Calculated properties

1. ZnSb$_{2}$ [P4$_{1}$2$_{1}$2], temperature: 600, bands: hse06, carriers: electrons, doping: 19: AMSET without the carriers' screening of phonons (r2SCAN's bands fitted to HSE06's, with spin-orbit coupling) polar optical phonon scattering rate of electrons in the pure crystal at 600 K 13.3 per ps, thermoelectric power from AMSET for 10¹⁹ electrons/cm³ at 600 K -484 μV K⁻¹
2. GeSbSe [Pnna], temperature: 600, bands: hse06, carriers: electrons, doping: 19: AMSET without the carriers' screening of phonons (r2SCAN's bands fitted to HSE06's, with spin-orbit coupling) polar optical phonon scattering rate of electrons in the pure crystal at 600 K 82.8 per ps, thermoelectric power from AMSET for 10¹⁹ electrons/cm³ at 600 K -366 μV K⁻¹
3. ordered Cs$_{0.25}$Na$_{0.75}$GaSb$_{4}$ [Pm], temperature: 600, bands: hse06, carriers: electrons, doping: 19: AMSET without the carriers' screening of phonons (r2SCAN's bands fitted to HSE06's, with spin-orbit coupling) polar optical phonon scattering rate of electrons in the pure crystal at 600 K 77.8 per ps, thermoelectric power from AMSET for 10¹⁹ electrons/cm³ at 600 K -413 μV K⁻¹
4. AuSi$_{2}$P$_{3}$ [Cc], temperature: 600, bands: hse06, carriers: electrons, doping: 19: AMSET without the carriers' screening of phonons (r2SCAN's bands fitted to HSE06's, with spin-orbit coupling) polar optical phonon scattering rate of electrons in the pure crystal at 600 K 13.3 per ps, thermoelectric power from AMSET for 10¹⁹ electrons/cm³ at 600 K -340 μV K⁻¹